First-principles data

With r2SCAN, we obtain for cubic TlSc<sub>3</sub>B in No. 221 (r2SCAN structure) a resistivity–mean free path product, constant-λ approximation of 19.0 ×10⁻¹⁶ Ω m².

Calculations on LiAg2Ge in Fm-3m with HSE06 (remark: not checked against measurements) yield a resistivity–mean free path product, constant-λ approximation of 11.7 ×10⁻¹⁶ Ω m².

With r2SCAN, we obtain for orthorhombic PtTiSi in No. 62 (r2SCAN structure, axes b < a < c) a ρ₀λ product along a (constant mean free path approximation) of 131 ×10⁻¹⁶ Ω m², a b-axis ρ₀λ figure of merit in the constant-mean-free-path approximation of 77.8 ×10⁻¹⁶ Ω m², a c-axis ρ₀λ figure of merit in the constant-mean-free-path approximation of 93.1 ×10⁻¹⁶ Ω m² and a resistivity-mean free path product ρλ in the constant-λ approximation (from the orientationally averaged conductivity) of 96.1 ×10⁻¹⁶ Ω m².

With PBEsol, we obtain for AuCu3-type Tl<sub>3</sub>Y in No. 221 (r2SCAN structure) a resistivity–mean free path product, constant-λ approximation of 11.7 ×10⁻¹⁶ Ω m².

With r2SCAN, we obtain for orthorhombic palladium monogermanide (r2SCAN structure, axes b < a < c) a ρ₀λ product along a (constant mean free path approximation) of 13.1 ×10⁻¹⁶ Ω m², a b-axis ρ₀λ figure of merit in the constant-mean-free-path approximation of 14.4 ×10⁻¹⁶ Ω m², a c-axis ρ₀λ figure of merit in the constant-mean-free-path approximation of 19.3 ×10⁻¹⁶ Ω m² and a resistivity-mean free path product ρλ in the constant-λ approximation (from the orientationally averaged conductivity) of 15.2 ×10⁻¹⁶ Ω m².

Calculations on hexagonal mercury (Hg) in No. 191 (r2SCAN structure) with HSE06 (remark: the lattice has imaginary phonons at 295 K in one or more functionals) yield a ρ₀λ product along a (constant mean free path approximation) of 24.0 ×10⁻¹⁶ Ω m², a c-axis ρ₀λ figure of merit in the constant-mean-free-path approximation of 34.7 ×10⁻¹⁶ Ω m² and a resistivity-mean free path product ρλ in the constant-λ approximation (from the orientationally averaged conductivity) of 26.8 ×10⁻¹⁶ Ω m².

With HSE06, we obtain for LuCd3 in Cmcm (r2SCAN structure, axes c < a < b) a ρ₀λ product along a (constant mean free path approximation) of 22.5 ×10⁻¹⁶ Ω m², a b-axis ρ₀λ figure of merit in the constant-mean-free-path approximation of 17.0 ×10⁻¹⁶ Ω m², a c-axis ρ₀λ figure of merit in the constant-mean-free-path approximation of 11.3 ×10⁻¹⁶ Ω m² and a resistivity-mean free path product ρλ in the constant-λ approximation (from the orientationally averaged conductivity) of 15.6 ×10⁻¹⁶ Ω m².

Calculations on hexagonal CuCaP in No. 194 (r2SCAN structure) with r2SCAN (remark: its Fermi surface is small, so slight doping could change this greatly; it has a gap, or nearly one, in some functional, so may be no metal) yield a ρ₀λ product along a (constant mean free path approximation) of 459 ×10⁻¹⁶ Ω m², a c-axis ρ₀λ figure of merit in the constant-mean-free-path approximation of 991 ×10⁻¹⁶ Ω m² and a resistivity-mean free path product ρλ in the constant-λ approximation (from the orientationally averaged conductivity) of 559 ×10⁻¹⁶ Ω m².

Calculations on orthorhombic Pd<sub>4</sub>La<sub>3</sub>Ge<sub>4</sub> in No. 71 (r2SCAN structure, axes a < b < c) with r2SCAN with spin–orbit coupling yield a ρ₀λ product along a (constant mean free path approximation) of 12.6 ×10⁻¹⁶ Ω m², a b-axis ρ₀λ figure of merit in the constant-mean-free-path approximation of 17.6 ×10⁻¹⁶ Ω m², a c-axis ρ₀λ figure of merit in the constant-mean-free-path approximation of 31.5 ×10⁻¹⁶ Ω m² and a resistivity-mean free path product ρλ in the constant-λ approximation (from the orientationally averaged conductivity) of 17.9 ×10⁻¹⁶ Ω m².

Calculations on hexagonal GaCuZr in No. 194 with r2SCAN with spin–orbit coupling (remark: not checked against measurements; the lattice has imaginary phonons at 295 K in one or more functionals) yield a ρ₀λ product along a (constant mean free path approximation) of 12.1 ×10⁻¹⁶ Ω m², a c-axis ρ₀λ figure of merit in the constant-mean-free-path approximation of 9.07 ×10⁻¹⁶ Ω m² and a ρλ averaged over directions at constant λ of 10.9 ×10⁻¹⁶ Ω m².

With r2SCAN, we obtain for C54 titanium digermanide (with a the shortest axis and c the longest) (remark: not checked against measurements) a ρ₀λ product along a (constant mean free path approximation) of 12.8 ×10⁻¹⁶ Ω m², a b-axis ρ₀λ figure of merit in the constant-mean-free-path approximation of 14.8 ×10⁻¹⁶ Ω m², a c-axis ρ₀λ figure of merit in the constant-mean-free-path approximation of 15.4 ×10⁻¹⁶ Ω m² and a ρλ averaged over directions at constant λ of 14.2 ×10⁻¹⁶ Ω m².

Calculations on hexagonal Ni<sub>12</sub>Lu<sub>2</sub>P<sub>7</sub> in No. 174 (r2SCAN structure) with HSE06 yield a ρ₀λ product along a (constant mean free path approximation) of 53.9 ×10⁻¹⁶ Ω m², a c-axis ρ₀λ figure of merit in the constant-mean-free-path approximation of 12.6 ×10⁻¹⁶ Ω m² and a resistivity-mean free path product ρλ in the constant-λ approximation (from the orientationally averaged conductivity) of 25.8 ×10⁻¹⁶ Ω m².

Calculations on Ti3Rh2In3 in P-62m (r2SCAN structure) with HSE06 yield a ρ₀λ product along a (constant mean free path approximation) of 61.3 ×10⁻¹⁶ Ω m², a c-axis ρ₀λ figure of merit in the constant-mean-free-path approximation of 20.1 ×10⁻¹⁶ Ω m² and a resistivity-mean free path product ρλ in the constant-λ approximation (from the orientationally averaged conductivity) of 36.4 ×10⁻¹⁶ Ω m².

With r2SCAN, we obtain for hexagonal Pb<sub>3</sub>Lu<sub>5</sub> in No. 193 (r2SCAN structure) a ρ₀λ product along a (constant mean free path approximation) of 50.4 ×10⁻¹⁶ Ω m², a c-axis ρ₀λ figure of merit in the constant-mean-free-path approximation of 30.8 ×10⁻¹⁶ Ω m² and a resistivity-mean free path product ρλ in the constant-λ approximation (from the orientationally averaged conductivity) of 41.5 ×10⁻¹⁶ Ω m².

Calculations on monoclinic Bi<sub>2</sub>Rh (r2SCAN structure, axes b < a < c) with HSE06 yield a resistivity-mean free path product ρλ in the constant-λ approximation (from the orientationally averaged conductivity) of 63.3 ×10⁻¹⁶ Ω m².

Calculations on tetragonal ReTi<sub>2</sub>B<sub>2</sub> in No. 127 (r2SCAN structure) with r2SCAN yield a ρ₀λ product along a (constant mean free path approximation) of 29.2 ×10⁻¹⁶ Ω m², a c-axis ρ₀λ figure of merit in the constant-mean-free-path approximation of 10.6 ×10⁻¹⁶ Ω m² and a resistivity-mean free path product ρλ in the constant-λ approximation (from the orientationally averaged conductivity) of 18.4 ×10⁻¹⁶ Ω m².

Calculations on tetragonal Ni<sub>2</sub>ZrSi<sub>2</sub> in No. 139 (r2SCAN structure) with LAK yield a ρ₀λ product along a (constant mean free path approximation) of 11.8 ×10⁻¹⁶ Ω m², a c-axis ρ₀λ figure of merit in the constant-mean-free-path approximation of 7.23 ×10⁻¹⁶ Ω m² and a resistivity-mean free path product ρλ in the constant-λ approximation (from the orientationally averaged conductivity) of 9.75 ×10⁻¹⁶ Ω m².

Calculations on tetragonal CdPt in No. 123 with TASK (remark: not checked against measurements) yield a ρ₀λ product along a (constant mean free path approximation) of 12.7 ×10⁻¹⁶ Ω m², a c-axis ρ₀λ figure of merit in the constant-mean-free-path approximation of 9.56 ×10⁻¹⁶ Ω m² and a ρλ averaged over directions at constant λ of 11.4 ×10⁻¹⁶ Ω m².

With r2SCAN, we obtain for hexagonal ZnLi<sub>2</sub>Ge in No. 194 (r2SCAN structure) a ρ₀λ product along a (constant mean free path approximation) of 37.3 ×10⁻¹⁶ Ω m², a c-axis ρ₀λ figure of merit in the constant-mean-free-path approximation of 159 ×10⁻¹⁶ Ω m² and a resistivity-mean free path product ρλ in the constant-λ approximation (from the orientationally averaged conductivity) of 50.1 ×10⁻¹⁶ Ω m².

Calculations on C14 Os<sub>2</sub>Hf (r2SCAN structure) with HSE06 yield a ρ₀λ product along a (constant mean free path approximation) of 21.0 ×10⁻¹⁶ Ω m², a c-axis ρ₀λ figure of merit in the constant-mean-free-path approximation of 11.5 ×10⁻¹⁶ Ω m² and a resistivity-mean free path product ρλ in the constant-λ approximation (from the orientationally averaged conductivity) of 16.5 ×10⁻¹⁶ Ω m².

Calculations on tetragonal SnAuCu in No. 139 with LAK (remark: not checked against measurements) yield a ρ₀λ product along a (constant mean free path approximation) of 9.46 ×10⁻¹⁶ Ω m², a c-axis ρ₀λ figure of merit in the constant-mean-free-path approximation of 16.7 ×10⁻¹⁶ Ω m² and a ρλ averaged over directions at constant λ of 11.1 ×10⁻¹⁶ Ω m².

With PBEsol, we obtain for dhcp lanthanum in No. 194 (r2SCAN structure) (remark: the structure isn't fully relaxed; the lattice has imaginary phonons at 295 K in one or more functionals) a ρ₀λ product along a (constant mean free path approximation) of 12.8 ×10⁻¹⁶ Ω m², a c-axis ρ₀λ figure of merit in the constant-mean-free-path approximation of 11.3 ×10⁻¹⁶ Ω m² and a resistivity-mean free path product ρλ in the constant-λ approximation (from the orientationally averaged conductivity) of 12.3 ×10⁻¹⁶ Ω m².

Calculations on Ca7Ni4Sn13 in P4/m (r2SCAN structure) with PBEsol yield a ρ₀λ product along a (constant mean free path approximation) of 37.6 ×10⁻¹⁶ Ω m², a c-axis ρ₀λ figure of merit in the constant-mean-free-path approximation of 16.5 ×10⁻¹⁶ Ω m² and a resistivity-mean free path product ρλ in the constant-λ approximation (from the orientationally averaged conductivity) of 26.4 ×10⁻¹⁶ Ω m².

Calculations on CsCu4S3 in P4/mmm (r2SCAN structure) with r2SCAN yield a ρ₀λ product along a (constant mean free path approximation) of 21.6 ×10⁻¹⁶ Ω m², a c-axis ρ₀λ figure of merit in the constant-mean-free-path approximation of 213 ×10⁻¹⁶ Ω m² and a resistivity-mean free path product ρλ in the constant-λ approximation (from the orientationally averaged conductivity) of 30.8 ×10⁻¹⁶ Ω m².